CH3 loss from Al(CH3)3* to give Al(CH3)2* and CH3* on Mo(110) with a pre-existing adlayer of 7.1 CH3 per nm², slab area 1.12 × 10⁻¹⁴ cm² per cell by harmonic transition-state theory on rev-vdW-DF2 (remark: this method missed its lab check on clean surfaces' barriers; the layer rearranges into a higher form than its reference, and a lower one may exist; getting through the layer probably has a higher barrier; may be too fast, as any rise to the separated fragments isn't counted) => lg(k_fwd/s⁻¹) at 200 °C 2.7, lg(k_fwd/s⁻¹) at 300 °C 4.0, lg(k_fwd/s⁻¹) at 400 °C 4.9, decadic logarithm of the reactive sticking coefficient at 300 °C in the absence of blocking by the layer -8.6
formation of cyclo[C(CHCH3)CHCHCHCH]* and OH* from adsorbed ethylcyclopentadienyl and O* on Ru(0001) by harmonic transition-state theory on RPBE//rev-vdW-DF2 => log10 of the forward reaction rate per site in s⁻¹ at unit coverages and 200 °C -0.2, log10 of the forward reaction rate per site in s⁻¹ at unit coverages and 300 °C 2.1, log10 of the forward reaction rate per site in s⁻¹ at unit coverages and 400 °C 3.8, base-10 logarithm of the per-site reverse rate constant in s⁻¹ at 300 °C and unit coverages 3.7